RPBE//rev-vdW-DF2 predicts that CH₃CH₂CH₂CH₂/RuSi(110) (CsCl-type, Ru/Si-terminated) (remark: the same calculation in rev-vdW-DF2 missed its lab check) has a reaction energy of formation from gaseous CH₄ and gaseous H₂ of 3.61 eV.
RPBE//rev-vdW-DF2 gives Ir(EtCp) adsorbed on Ir(111) (remark: the same calculation in rev-vdW-DF2 missed its lab check) an E_f [reference phases: Ir(s), CH₄(g), H₂(g)] of 7.60 eV.
HISS predicts that fluorine incorporated in place of oxygen in an amorphous oxide of In, Ga and Zn in the atomic ratio 2:1:2 (at an O site originally bonded to Ga at 1.82 Å, Ga at 1.85 Å, Zn at 1.98 Å, Fermi level at the conduction band minimum, against ½F2 and ½O2) (remark: a learned potential made the glass; not checked against measurements; one site in one model) has a ΔEf (charge +1) of -0.45 eV.
r2SCAN+rVV10//rev-vdW-DF2 gives CNH on Si-terminated MnP-type RhSi(011), axes b < a < c (remark: the same calculation in rev-vdW-DF2 missed its lab check) a reaction energy to form it from the gases CH₄, NH₃ and H₂ of 2.55 eV.
rev-vdW-DF2 gives the CH₃CO adsorbate on W(110) (remark: this method missed its lab check) a reaction energy to form it from the gases CH₄, H₂O and H₂ of 0.37 eV.
rev-vdW-DF2 gives CHCHCHC adsorbed on Si-terminated Mo3Si(110) (remark: this method missed its lab check) a reaction energy of formation from gaseous CH₄ and gaseous H₂ of 4.35 eV.
optB88-vdW//rev-vdW-DF2 gives atomic C adsorbed on Rh(111) precovered with 6.0 N per nm² (1.01 nm² cell) (remark: the same calculation in rev-vdW-DF2 missed its lab check on clean surfaces; the layer has a lower arrangement that the search missed) a reaction energy of formation from gaseous CH₄ and gaseous H₂ of 2.28 eV and a ΔE_ads relative to the clean surface (positive = weaker adsorption) of 0.81 eV.
r2SCAN+rVV10//rev-vdW-DF2 predicts that CHCHCHCHCH adsorbed on Si-terminated TaSi2(10-12) (remark: the same calculation in rev-vdW-DF2 missed its lab check) has a reaction energy of formation from gaseous CH₄ and gaseous H₂ of 5.58 eV.
optB88-vdW//rev-vdW-DF2 gives the CH₃NC(CH₃)(O)NCH₃ adsorbate on Ru(0001) (remark: the same calculation in rev-vdW-DF2 missed its lab check) a formation energy relative to CH₄(g), NH₃(g), H₂O(g) and H₂(g) of 3.07 eV.
r2SCAN+rVV10//rev-vdW-DF2 gives Mo((CH3)3CN)2(N(CH3)2) adsorbed on Mo(321) (remark: the same calculation in rev-vdW-DF2 missed its lab check) an energy of formation from Mo(s), CH₄(g), NH₃(g) and H₂(g) of 3.93 eV.
rev-vdW-DF2 gives CH₃CH₂CH adsorbate on Al-terminated γ-TiAl (110) (remark: this method missed its lab check) a reaction energy of formation from gaseous CH₄ and gaseous H₂ of 1.83 eV.
RPBE//rev-vdW-DF2 predicts that Mo(HI)N adsorbed on the Mo/N-terminated (001) surface of β-Mo₂N (remark: the same calculation in rev-vdW-DF2 missed its lab check) has an energy of formation from Mo(s), HI(g), NH₃(g) and H₂(g) of 1.22 eV.